First-principles data

Calculations on the loss of iodine from Al(N(CH3)2)3I* to form Al(N(CH3)2)3* and I* on aluminum-terminated Al3Ti(110) with harmonic transition-state theory on optB88-vdW//rev-vdW-DF2 (remark: the same calculation in rev-vdW-DF2 missed its lab check on barriers) yield a log10 of the forward rate constant in s⁻¹ at 200 °C of 6.6, a log10 of the forward rate constant in s⁻¹ at 300 °C of 7.9, a log10 of the forward rate constant in s⁻¹ at 400 °C of 8.8 and a log10 of the backward rate constant in site⁻¹ s⁻¹ at 300 °C and unit coverages of 3.0. With optB88-vdW//rev-vdW-DF2, we obtain for CCCH(O)O(a) → CCCHO(a) + O(a) on the Mo(321) facet (remark: not checked against measurements) a surface reaction energy ΔE, each adsorbate in its own cell of -1.50 eV.